Simulation summary

When Cd$_2$ZnSeTe$_2$ (#156) is calculated with DFT (PBE) (remark: doubtful: it includes the strain energy of another functional's geometry), the energy of formation is -0.48 eV/atom.
We ran HSEsol on a nitrogen-on-oxygen substitution (site 5 of 5) in Ba$_4$Zr$_2$HfTiO$_{12}$ (#107) (dopant: N, 8.33%) and found that its theoretical gap between filled and empty levels is 1.865 eV, its net spin moment of the cell is 1 μB and its largest spin moment on one atom is 0.535 μB.
When PbCdSSe(11$\bar{2}$0) surface (#160) (8.3 Å slab) is calculated with hybrid DFT (HSE06), the theoretical band gap is 2.42 eV.
We ran DFT (r2SCAN) on a neutral vacant oxygen site (5-fold site) in RbNaH$_2$O$_2$ (#6) (biaxially strained by +1% in the (001) plane (ordered-cell indices), supercell of 36 atoms, chemical potentials of the pure elements) (remark: doubtful: it includes the strain energy of another functional's geometry) and found that its defect formation energy is 3.70 eV.
We ran rev-vdW-DF2 on 2H-Ag(11$\bar{2}$0) surface (4.4 Å slab) (remark: doubtful: it includes the strain energy of another functional's geometry) and found that its surface energy is 1.17 J/m2. In experiments on Ag (Fm-3m), the mean surface energy is 1.14 J/m² (crystal-vapor).
We ran SevenNet-0 (machine-learned potential) on Na2SbNbO6 (Fm-3m) and found that its energy of formation is -2.00 eV/atom.
We ran DFT (r2SCAN) on the (110) face of Ta$_3$Ti intermetallic (#225) (9.3 Å slab) and found that its density of states within about 0.2 eV of the Fermi level is 1.480 states/eV per atom.
When alpha-Zr(0001) surface (15.4 Å slab) is calculated with RPBE, the density of states within about 0.2 eV of the Fermi level is 1.367 states/eV per atom.